scandium oxide fluoride (Pmmn, no. 59) by r²SCAN+D3(BJ) -> formation energy per atom -4.07 eV/atom
In2AlAs2Sb (P-3m1), -0.5% biaxial strain in the (0001) plane by PBEsol -> volume 22.5 A^3/atom